| Formula | Functional | Remark | Result |
|---|---|---|---|
| pseudomorphic Ni film on Al(100) | rev-vdW-DF2 | the same calculation in r2SCAN+rVV10 missed its lab check on wetting | ΔEf (ML 1) per atom vs. unstrained bulk metal, negative for wetting -0.16 eV; layer-resolved formation energy per atom, ML 2, relative to unstrained bulk metal 0.42 eV; layer-resolved formation energy per atom, ML 3, relative to unstrained bulk metal 0.01 eV; Δγ = (EML/sub − E_sub − N E_bulk)/A -0.31 J/m2; burial energy per atom of the first monolayer, below the substrate's top layer -0.91 eV |
| pseudomorphic Rh film on Ag(111) | r2SCAN+rVV10 | this method missed its lab check on wetting | ΔEf (ML 1) per atom vs. unstrained bulk metal, negative for wetting 1.05 eV; layer-resolved formation energy per atom, ML 2, relative to unstrained bulk metal 0.02 eV; layer-resolved formation energy per atom, ML 3, relative to unstrained bulk metal 0.18 eV; Δγ = (EML/sub − E_sub − N E_bulk)/A 2.33 J/m2; cohesive energy per atom of the first monolayer on the substrate, including film–substrate bonding, vs. free atoms (positive = bound) 4.74 eV; burial energy per atom of the first monolayer, below the substrate's top layer -0.40 eV |
| pseudomorphic W on V(100) | RPBE | the same calculation in r2SCAN+rVV10 missed its lab check on wetting; the slab's magnetism may be an artefact | ΔEf (ML 1) per atom vs. unstrained bulk metal, negative for wetting 0.65 eV; layer-resolved formation energy per atom, ML 2, relative to unstrained bulk metal 0.26 eV; layer-resolved formation energy per atom, ML 3, relative to unstrained bulk metal 0.23 eV; Δγ = (EML/sub − E_sub − N E_bulk)/A 1.14 J/m2; cohesive energy per atom of the first monolayer on the substrate, including film–substrate bonding, vs. free atoms (positive = bound) 7.01 eV; burial energy per atom of the first monolayer, below the substrate's top layer -0.53 eV |
| pseudomorphic Ag film on Ti(0001) | rev-vdW-DF2 | the same calculation in r2SCAN+rVV10 missed its lab check on wetting; the slab's magnetism may be an artefact | ΔEf (ML 1) per atom vs. unstrained bulk metal, negative for wetting -0.48 eV; layer-resolved formation energy per atom, ML 2, relative to unstrained bulk metal -0.04 eV; layer-resolved formation energy per atom, ML 3, relative to unstrained bulk metal 0.05 eV; Δγ = (EML/sub − E_sub − N E_bulk)/A -1.05 J/m2; cohesive energy per atom of the first monolayer on the substrate, including film–substrate bonding, vs. free atoms (positive = bound) 3.25 eV; burial energy per atom of the first monolayer, below the substrate's top layer 0.85 eV |
| pseudomorphic Co film on Fe(110) | r2SCAN+rVV10 | this method missed its lab check on wetting; the reference is hcp Co, though this method puts fcc lower | ΔEf (ML 1) per atom vs. unstrained bulk metal, negative for wetting -0.26 eV; layer-resolved formation energy per atom, ML 2, relative to unstrained bulk metal 0.02 eV; layer-resolved formation energy per atom, ML 3, relative to unstrained bulk metal -0.05 eV; Δγ = (EML/sub − E_sub − N E_bulk)/A -0.73 J/m2 |
| epitaxial Hf film lattice-matched in plane to the bare ZrN(100) substrate | GGA-PBEsol | the same calculation in r2SCAN+rVV10 missed its lab check on wetting | ΔEf (ML 1) per atom vs. unstrained bulk metal, negative for wetting 0.27 eV; layer-resolved formation energy per atom, ML 2, relative to unstrained bulk metal -0.20 eV; layer-resolved formation energy per atom, ML 3, relative to unstrained bulk metal 0.10 eV; Δγ = (EML/sub − E_sub − N E_bulk)/A 0.41 J/m2; cohesive energy per atom of the first monolayer on the substrate, including film–substrate bonding, vs. free atoms (positive = bound) 6.79 eV |
| pseudomorphic V film on Au(111) | rev-vdW-DF2 | the same calculation in r2SCAN+rVV10 missed its lab check on wetting | ΔEf (ML 1) per atom vs. unstrained bulk metal, negative for wetting 1.23 eV; layer-resolved formation energy per atom, ML 2, relative to unstrained bulk metal -0.34 eV; layer-resolved formation energy per atom, ML 3, relative to unstrained bulk metal 0.26 eV; Δγ = (EML/sub − E_sub − N E_bulk)/A 2.66 J/m2; burial energy per atom of the first monolayer, below the substrate's top layer -0.91 eV |
| pseudomorphic Co film on Al(110) | RPBE | the same calculation in r2SCAN+rVV10 missed its lab check on wetting; includes a change of the substrate itself; a form with a torn or sheared substrate is lower | ΔEf (ML 1) per atom vs. unstrained bulk metal, negative for wetting -0.04 eV; layer-resolved formation energy per atom, ML 2, relative to unstrained bulk metal 0.77 eV; Δγ = (EML/sub − E_sub − N E_bulk)/A -0.06 J/m2; cohesive energy per atom of the first monolayer on the substrate, including film–substrate bonding, vs. free atoms (positive = bound) 4.39 eV; burial energy per atom of the first monolayer, below the substrate's top layer -0.64 eV |
| pseudomorphic Ag on Ir(100) | rev-vdW-DF2 | the same calculation in r2SCAN+rVV10 missed its lab check on wetting | ΔEf (ML 1) per atom vs. unstrained bulk metal, negative for wetting -0.50 eV; layer-resolved formation energy per atom, ML 2, relative to unstrained bulk metal 0.00 eV; layer-resolved formation energy per atom, ML 3, relative to unstrained bulk metal 0.04 eV; Δγ = (EML/sub − E_sub − N E_bulk)/A -1.08 J/m2; cohesive energy per atom of the first monolayer on the substrate, including film–substrate bonding, vs. free atoms (positive = bound) 3.27 eV; burial energy per atom of the first monolayer, below the substrate's top layer 1.59 eV |
| pseudomorphic Au film on Re(0001) | GGA-PBEsol | the same calculation in r2SCAN+rVV10 missed its lab check on wetting | ΔEf (ML 1) per atom vs. unstrained bulk metal, negative for wetting -0.48 eV; layer-resolved formation energy per atom, ML 2, relative to unstrained bulk metal -0.03 eV; layer-resolved formation energy per atom, ML 3, relative to unstrained bulk metal 0.02 eV; Δγ = (EML/sub − E_sub − N E_bulk)/A -1.18 J/m2; cohesive energy per atom of the first monolayer on the substrate, including film–substrate bonding, vs. free atoms (positive = bound) 4.22 eV; burial energy per atom of the first monolayer, below the substrate's top layer 1.61 eV |
| pseudomorphic Ti film on Ta(110) | rev-vdW-DF2 | the same calculation in r2SCAN+rVV10 missed its lab check on wetting | ΔEf (ML 1) per atom vs. unstrained bulk metal, negative for wetting -0.21 eV; layer-resolved formation energy per atom, ML 2, relative to unstrained bulk metal 0.00 eV; layer-resolved formation energy per atom, ML 3, relative to unstrained bulk metal 0.06 eV; Δγ = (EML/sub − E_sub − N E_bulk)/A -0.43 J/m2; cohesive energy per atom of the first monolayer on the substrate, including film–substrate bonding, vs. free atoms (positive = bound) 5.59 eV; burial energy per atom of the first monolayer, below the substrate's top layer 0.33 eV |
| coherently strained Ni film on clean Ta-terminated θ-TaN(0001) | GGA-PBEsol | the same calculation in r2SCAN+rVV10 missed its lab check on wetting | ΔEf (ML 1) per atom vs. unstrained bulk metal, negative for wetting -0.47 eV; layer-resolved formation energy per atom, ML 2, relative to unstrained bulk metal 0.78 eV; layer-resolved formation energy per atom, ML 3, relative to unstrained bulk metal 0.49 eV; Δγ = (EML/sub − E_sub − N E_bulk)/A -1.01 J/m2; cohesive energy per atom of the first monolayer on the substrate, including film–substrate bonding, vs. free atoms (positive = bound) 5.93 eV |
| pseudomorphic Ir film on Pt(110) | rev-vdW-DF2 | the same calculation in r2SCAN+rVV10 missed its lab check on wetting | ΔEf (ML 1) per atom vs. unstrained bulk metal, negative for wetting 0.69 eV; layer-resolved formation energy per atom, ML 2, relative to unstrained bulk metal 0.03 eV; layer-resolved formation energy per atom, ML 3, relative to unstrained bulk metal 0.12 eV; Δγ = (EML/sub − E_sub − N E_bulk)/A 1.00 J/m2; cohesive energy per atom of the first monolayer on the substrate, including film–substrate bonding, vs. free atoms (positive = bound) 7.02 eV; burial energy per atom of the first monolayer, below the substrate's top layer -0.40 eV |
| pseudomorphic Au on Al(111) | rev-vdW-DF2 | the same calculation in r2SCAN+rVV10 missed its lab check on wetting | ΔEf (ML 1) per atom vs. unstrained bulk metal, negative for wetting -0.30 eV; layer-resolved formation energy per atom, ML 2, relative to unstrained bulk metal -0.02 eV; layer-resolved formation energy per atom, ML 3, relative to unstrained bulk metal 0.05 eV; Δγ = (EML/sub − E_sub − N E_bulk)/A -0.68 J/m2; cohesive energy per atom of the first monolayer on the substrate, including film–substrate bonding, vs. free atoms (positive = bound) 3.67 eV; burial energy per atom of the first monolayer, below the substrate's top layer -0.05 eV |
| epitaxial Ag film lattice-matched in plane to the bare TaC(100) substrate | r2SCAN+rVV10 | this method missed its lab check on wetting | ΔEf (ML 1) per atom vs. unstrained bulk metal, negative for wetting 0.52 eV; layer-resolved formation energy per atom, ML 2, relative to unstrained bulk metal -0.11 eV; layer-resolved formation energy per atom, ML 3, relative to unstrained bulk metal -0.03 eV; Δγ = (EML/sub − E_sub − N E_bulk)/A 0.84 J/m2; cohesive energy per atom of the first monolayer on the substrate, including film–substrate bonding, vs. free atoms (positive = bound) 2.65 eV |
| pseudomorphic Ir on Ti(0001) | rev-vdW-DF2 | the same calculation in r2SCAN+rVV10 missed its lab check on wetting; the slab's magnetism may be an artefact | ΔEf (ML 1) per atom vs. unstrained bulk metal, negative for wetting -0.90 eV; layer-resolved formation energy per atom, ML 2, relative to unstrained bulk metal 0.96 eV; layer-resolved formation energy per atom, ML 3, relative to unstrained bulk metal 0.25 eV; Δγ = (EML/sub − E_sub − N E_bulk)/A -1.96 J/m2; cohesive energy per atom of the first monolayer on the substrate, including film–substrate bonding, vs. free atoms (positive = bound) 8.61 eV; burial energy per atom of the first monolayer, below the substrate's top layer 0.01 eV |
| pseudomorphic W on 1L-WS2 | r2SCAN+rVV10 | this method missed its lab check on wetting | ΔEf (ML 1) per atom vs. unstrained bulk metal, negative for wetting 3.70 eV; layer-resolved formation energy per atom, ML 2, relative to unstrained bulk metal -0.29 eV; layer-resolved formation energy per atom, ML 3, relative to unstrained bulk metal 1.16 eV; Δγ = (EML/sub − E_sub − N E_bulk)/A 6.81 J/m2; cohesive energy per atom of the first monolayer on the substrate, including film–substrate bonding, vs. free atoms (positive = bound) 4.65 eV |
| pseudomorphic Ir film on Nb(110) | RPBE | the same calculation in r2SCAN+rVV10 missed its lab check on wetting | ΔEf (ML 1) per atom vs. unstrained bulk metal, negative for wetting -0.36 eV; layer-resolved formation energy per atom, ML 2, relative to unstrained bulk metal 0.72 eV; layer-resolved formation energy per atom, ML 3, relative to unstrained bulk metal 0.32 eV; Δγ = (EML/sub − E_sub − N E_bulk)/A -0.74 J/m2; cohesive energy per atom of the first monolayer on the substrate, including film–substrate bonding, vs. free atoms (positive = bound) 6.89 eV; burial energy per atom of the first monolayer, below the substrate's top layer 0.02 eV |
| pseudomorphic Cu on monolayer h-BN | r2SCAN+rVV10 | this method missed its lab check on wetting | ΔEf (ML 1) per atom vs. unstrained bulk metal, negative for wetting 0.94 eV; layer-resolved formation energy per atom, ML 2, relative to unstrained bulk metal 0.17 eV; layer-resolved formation energy per atom, ML 3, relative to unstrained bulk metal -0.02 eV; Δγ = (EML/sub − E_sub − N E_bulk)/A 2.79 J/m2; cohesive energy per atom of the first monolayer on the substrate, including film–substrate bonding, vs. free atoms (positive = bound) 3.19 eV |
| pseudomorphic W film on Rh(111) | rev-vdW-DF2 | the same calculation in r2SCAN+rVV10 missed its lab check on wetting | ΔEf (ML 1) per atom vs. unstrained bulk metal, negative for wetting 0.33 eV; layer-resolved formation energy per atom, ML 2, relative to unstrained bulk metal 0.38 eV; layer-resolved formation energy per atom, ML 3, relative to unstrained bulk metal 0.50 eV; Δγ = (EML/sub − E_sub − N E_bulk)/A 0.85 J/m2; cohesive energy per atom of the first monolayer on the substrate, including film–substrate bonding, vs. free atoms (positive = bound) 8.40 eV; burial energy per atom of the first monolayer, below the substrate's top layer -0.92 eV |
| pseudomorphic Nb film on Pt(110) | GGA-PBEsol | the same calculation in r2SCAN+rVV10 missed its lab check on wetting | ΔEf (ML 1) per atom vs. unstrained bulk metal, negative for wetting -0.90 eV; layer-resolved formation energy per atom, ML 2, relative to unstrained bulk metal 0.26 eV; layer-resolved formation energy per atom, ML 3, relative to unstrained bulk metal 0.08 eV; Δγ = (EML/sub − E_sub − N E_bulk)/A -1.33 J/m2; burial energy per atom of the first monolayer, below the substrate's top layer -1.12 eV |
| pseudomorphic Cu film on Pt(100) | r2SCAN+rVV10 | this method missed its lab check on wetting | ΔEf (ML 1) per atom vs. unstrained bulk metal, negative for wetting -0.38 eV; Δγ = (EML/sub − E_sub − N E_bulk)/A -0.80 J/m2; cohesive energy per atom of the first monolayer on the substrate, including film–substrate bonding, vs. free atoms (positive = bound) 4.52 eV; burial energy per atom of the first monolayer, below the substrate's top layer 0.06 eV |
| pseudomorphic Ir film on Pd(110) | r2SCAN+rVV10 | this method missed its lab check on wetting; the program warned about an electronic state; the slab's magnetism may be an artefact | ΔEf (ML 1) per atom vs. unstrained bulk metal, negative for wetting 1.15 eV; layer-resolved formation energy per atom, ML 3, relative to unstrained bulk metal 0.27 eV; Δγ = (EML/sub − E_sub − N E_bulk)/A 1.72 J/m2; cohesive energy per atom of the first monolayer on the substrate, including film–substrate bonding, vs. free atoms (positive = bound) 6.43 eV; burial energy per atom of the first monolayer, below the substrate's top layer -0.60 eV |
| pseudomorphic Cu on Al(100) | rev-vdW-DF2 | the same calculation in r2SCAN+rVV10 missed its lab check on wetting | ΔEf (ML 1) per atom vs. unstrained bulk metal, negative for wetting 0.09 eV; layer-resolved formation energy per atom, ML 2, relative to unstrained bulk metal 0.13 eV; layer-resolved formation energy per atom, ML 3, relative to unstrained bulk metal 0.03 eV; Δγ = (EML/sub − E_sub − N E_bulk)/A 0.17 J/m2; cohesive energy per atom of the first monolayer on the substrate, including film–substrate bonding, vs. free atoms (positive = bound) 3.51 eV; burial energy per atom of the first monolayer, below the substrate's top layer -0.35 eV |
| Pd grown pseudomorphically on the clean (100) surface of cubic TaN | RPBE | the same calculation in r2SCAN+rVV10 missed its lab check on wetting; this method wrongly makes the bulk metal magnetic; depends on the slab's thickness, as the crystal is unstable; includes a change of the substrate itself; a soft, vacancy-free slab, unlike the real crystal; the slab's layers can slide, which moves energies by 0.2 eV | ΔEf (ML 1) per atom vs. unstrained bulk metal, negative for wetting -0.08 eV; Δγ = (EML/sub − E_sub − N E_bulk)/A -0.12 J/m2 |
| pseudomorphic Mg on 1L-WSe2 | rev-vdW-DF2 | the same calculation in r2SCAN+rVV10 missed its lab check on wetting | ΔEf (ML 1) per atom vs. unstrained bulk metal, negative for wetting 0.39 eV; layer-resolved formation energy per atom, ML 2, relative to unstrained bulk metal 0.08 eV; layer-resolved formation energy per atom, ML 3, relative to unstrained bulk metal 0.03 eV; Δγ = (EML/sub − E_sub − N E_bulk)/A 0.66 J/m2; cohesive energy per atom of the first monolayer on the substrate, including film–substrate bonding, vs. free atoms (positive = bound) 0.98 eV |
| epitaxial Mo film lattice-matched in plane to the bare TiN(100) substrate | r2SCAN+rVV10 | this method missed its lab check on wetting | ΔEf (ML 1) per atom vs. unstrained bulk metal, negative for wetting 1.73 eV; layer-resolved formation energy per atom, ML 2, relative to unstrained bulk metal -0.22 eV; layer-resolved formation energy per atom, ML 3, relative to unstrained bulk metal 0.30 eV; Δγ = (EML/sub − E_sub − N E_bulk)/A 3.11 J/m2; cohesive energy per atom of the first monolayer on the substrate, including film–substrate bonding, vs. free atoms (positive = bound) 4.25 eV |
| pseudomorphic Fe film on Ag(100) | r2SCAN+rVV10 | this method missed its lab check on wetting | ΔEf (ML 1) per atom vs. unstrained bulk metal, negative for wetting 1.35 eV; layer-resolved formation energy per atom, ML 2, relative to unstrained bulk metal -0.12 eV; layer-resolved formation energy per atom, ML 3, relative to unstrained bulk metal 0.02 eV; Δγ = (EML/sub − E_sub − N E_bulk)/A 2.61 J/m2; cohesive energy per atom of the first monolayer on the substrate, including film–substrate bonding, vs. free atoms (positive = bound) 3.53 eV; burial energy per atom of the first monolayer, below the substrate's top layer -0.44 eV |
| pseudomorphic Ti film on Al(111) | RPBE | the same calculation in r2SCAN+rVV10 missed its lab check on wetting | ΔEf (ML 1) per atom vs. unstrained bulk metal, negative for wetting 0.34 eV; layer-resolved formation energy per atom, ML 2, relative to unstrained bulk metal -0.05 eV; layer-resolved formation energy per atom, ML 3, relative to unstrained bulk metal 0.06 eV; Δγ = (EML/sub − E_sub − N E_bulk)/A 0.75 J/m2; cohesive energy per atom of the first monolayer on the substrate, including film–substrate bonding, vs. free atoms (positive = bound) 4.48 eV; burial energy per atom of the first monolayer, below the substrate's top layer -0.79 eV |
| pseudomorphic Au film on Rh(110) | r2SCAN+rVV10 | this method missed its lab check on wetting; the slab's magnetism may be an artefact | ΔEf (ML 1) per atom vs. unstrained bulk metal, negative for wetting -0.54 eV; layer-resolved formation energy per atom, ML 2, relative to unstrained bulk metal -0.01 eV; layer-resolved formation energy per atom, ML 3, relative to unstrained bulk metal 0.03 eV; Δγ = (EML/sub − E_sub − N E_bulk)/A -0.86 J/m2; cohesive energy per atom of the first monolayer on the substrate, including film–substrate bonding, vs. free atoms (positive = bound) 4.36 eV; burial energy per atom of the first monolayer, below the substrate's top layer 1.06 eV |
| pseudomorphic Pd film on Ti(0001) | r2SCAN+rVV10 | this method missed its lab check on wetting; the slab's magnetism may be an artefact; this method wrongly makes the bulk metal magnetic | ΔEf (ML 1) per atom vs. unstrained bulk metal, negative for wetting -1.18 eV; layer-resolved formation energy per atom, ML 2, relative to unstrained bulk metal 0.36 eV; layer-resolved formation energy per atom, ML 3, relative to unstrained bulk metal 0.16 eV; Δγ = (EML/sub − E_sub − N E_bulk)/A -2.54 J/m2 |
| epitaxial V film lattice-matched in plane to the bare TiC(100) substrate | rev-vdW-DF2 | the same calculation in r2SCAN+rVV10 missed its lab check on wetting | ΔEf (ML 1) per atom vs. unstrained bulk metal, negative for wetting 0.99 eV; layer-resolved formation energy per atom, ML 2, relative to unstrained bulk metal -0.38 eV; layer-resolved formation energy per atom, ML 3, relative to unstrained bulk metal -0.21 eV; Δγ = (EML/sub − E_sub − N E_bulk)/A 1.69 J/m2 |